Computed values

crystal & space group & case & functional & remark & result \\
\hline
Pd3Se8 & R-3, #148 & (10-11) surface & RPA, on RPBE's structures & - & RPA adsorption energy of H -0.11 eV \\
kotulskite (PdTe) & - & (10-10) surface, sites: 1 & RPA, on RPBE's structures & - & RPA adsorption energy of H 0.29 eV; RPA adsorption energy of S 0.58 eV; RPA adsorption energy of H relative to that of S -0.30 eV \\
TiPd5Si & P4/mmm & (001) surface, sites: 1 & RPA, on RPBE's structures & - & RPA adsorption energy of H -0.35 eV; OH adsorption energy (RPA) -1.15 eV; ΔE_H* − ΔE_OH* at the RPA level 0.80 eV \\
MnNi9Ga2 & P4/mmm, #123 & (001) surface, sites: 1 & RPA, on RPBE's structures & - & RPA adsorption energy of H -0.37 eV \\
Cr4Al & I4/m & (100) surface, sites: 1 & the study of adsorption in the RPA (on RPBE's orbitals and r2SCAN's structures) & - & RPA adsorption energy of H -0.75 eV; RPA adsorption energy of N -1.18 eV; RPA adsorption energy of H relative to that of N 0.43 eV \\
ScRhSb & F-43m, #216 & (100) surface & RPA, on RPBE's structures & - & RPA adsorption energy of H -0.14 eV \\
MAX-phase Hf2AlC & - & (0001) surface, sites: 1 & RPA, on RPBE's structures & - & RPA adsorption energy of H -1.43 eV \\
B2 NiAl & Pm-3m, #221 & (110) surface & RPA, on RPBE's structures & - & RPA adsorption energy of H -0.27 eV; CO adsorption energy (RPA) -0.73 eV; ΔE_H* − ΔE_CO* at the RPA level 0.46 eV \\
CePdAl & P-62m & (0001) surface & RPA, on RPBE's structures & - & RPA adsorption energy of H -0.87 eV \\
TiNiRh2 & P4/mmm, #123 & (001) surface, sites: 1 & RPA, on RPBE's structures & - & RPA adsorption energy of H -0.56 eV \\
Pd3Pb2As & Cmc21, #36 & (100) surface & RPA, on RPBE's structures & - & RPA adsorption energy of H 0.04 eV; CO adsorption energy (RPA) -0.45 eV; ΔE_H* − ΔE_CO* at the RPA level 0.49 eV \\
ZrRuSi & P-62m & (0001) surface, sites: 1 & RPA, on RPBE's structures & - & RPA adsorption energy of H -1.16 eV \\
Na3Pd & Fm-3m, #225 & (111) surface & RPA, on RPBE's structures & relaxed again to a volume 11% larger than its try's & RPA adsorption energy of H -0.23 eV; CO adsorption energy (RPA) -0.76 eV; ΔE_H* − ΔE_CO* at the RPA level 0.52 eV \\
SrPtBi2 & P4/nmm, #129 & (001) surface, sites: 1 & RPA, on RPBE's structures & - & RPA adsorption energy of H 0.48 eV \\
PrIr3B2 & P6/mmm, #191 & (10-11) surface & RPA, on RPBE's structures & - & RPA adsorption energy of H -0.79 eV \\
SrMg8Ag4 & I4/mmm & (110) surface, sites: 1 & RPA, on RPBE's structures & - & RPA adsorption energy of H -0.29 eV \\
YNiRh2B & P4/mmm, #123 & (100) surface & RPA, on RPBE's structures & - & RPA adsorption energy of H -0.62 eV; CO adsorption energy (RPA) -1.90 eV; ΔE_H* − ΔE_CO* at the RPA level 1.28 eV \\
NbSi & Cmcm, #63 & (111) surface, sites: 1 & RPA, on RPBE's structures & - & RPA adsorption energy of H 0.09 eV; RPA adsorption energy of N -0.24 eV; RPA adsorption energy of H relative to that of N 0.33 eV \\
cubic PdSe2 & - & (100) surface & RPA, on RPBE's structures & - & RPA adsorption energy of H 0.47 eV \\
NiRhAs & P4/nmm, #129 & (111) surface, sites: 1 & RPA, on RPBE's structures & - & RPA adsorption energy of H -0.64 eV; CO adsorption energy (RPA) -1.36 eV; ΔE_H* − ΔE_CO* at the RPA level 0.72 eV \\
Y2Ni5Cu5 & Pmmm, #47 & (001) surface, sites: 1 & RPA, on RPBE's structures & - & RPA adsorption energy of H -0.70 eV \\
HfRuGa & P-62m, #189 & (10-11) surface, sites: 1 & RPA, on RPBE's structures & - & RPA adsorption energy of H -0.94 eV \\
Y4Pt3Zn & Pmm2, #25 & (001) surface, sites: 2 & RPA, on RPBE's structures & - & RPA adsorption energy of H -0.60 eV; CO adsorption energy (RPA) -1.20 eV; ΔE_H* − ΔE_CO* at the RPA level 0.60 eV \\
Li3Pd & Fm-3m & (111) surface & RPA, on RPBE's structures & - & RPA adsorption energy of H -0.57 eV; CO adsorption energy (RPA) -0.89 eV; ΔE_H* − ΔE_CO* at the RPA level 0.32 eV \\
Pd2PtCu & Cmmm, #65 & (110) surface & RPA, on RPBE's structures & - & RPA adsorption energy of H -0.57 eV; CO adsorption energy (RPA) -1.36 eV; ΔE_H* − ΔE_CO* at the RPA level 0.79 eV \\
Ti4N5 & I4/m, #87 & (001) surface, sites: 1 & RPA, on RPBE's structures & - & RPA adsorption energy of H -0.47 eV \\
BaPd2Ge & Pmmn, #59 & (001) surface & RPA, on RPBE's structures & - & RPA adsorption energy of H -0.15 eV; CO adsorption energy (RPA) -0.61 eV; ΔE_H* − ΔE_CO* at the RPA level 0.46 eV \\
LaSnBi & Cmcm, #63 & (010) surface, sites: 1 & RPA, on RPBE's structures & - & RPA adsorption energy of H -0.08 eV \\
TaCuGe2 & P4/nmm & (001) surface, sites: 1 & RPA, on RPBE's structures & - & RPA adsorption energy of H -0.31 eV; RPA adsorption energy of Cl -1.30 eV; RPA adsorption energy of H relative to that of Cl 0.99 eV \\
YThPd2 & Amm2 & (001) surface, sites: 1 & RPA, on RPBE's structures & - & RPA adsorption energy of H -0.54 eV \\
ZrTaC2 & R-3m, #166 & (10-14) surface, sites: 1 & RPA, on RPBE's structures & - & RPA adsorption energy of H 0.08 eV \\
MgPd2Si & Cmcm, #63 & (130) surface & RPA, on RPBE's structures & - & RPA adsorption energy of H -0.23 eV \\